compound & symmetry & system & method & nearest-neighbour Ru–S distance, charge state +1 [angstrom] & distance of the Ru atom from the lattice site, charge +1 [angstrom] & nearest-neighbour Ru–S distance, charge state 0 [angstrom] & distance of the Ru atom from the lattice site, charge 0 [angstrom] \\
\hline
galena (PbS) & Fm-3m & Ru on Pb's site & DD-RSH-CAM & 2.45 & 0.04 & 2.47 & 0.02 \\